Simulation summary

| compound | space group | functional | high-frequency dielectric constant | minimum optical phonon frequency at q = 0 [1/cm] | top of the phonon spectrum at Γ with the LO–TO correction applied [1/cm] |
|---|---|---|---|---|---|
| SrZn(CO3)2 | P-4n2, tetragonal | r2SCAN | 2.57 | 37 | 1637 |